Simulation summary

compound	symmetry	functional	shear modulus [GPa]	Young's modulus [GPa]
Ti₂AlB₆	P6/mmm	DFT-r2SCAN	191	450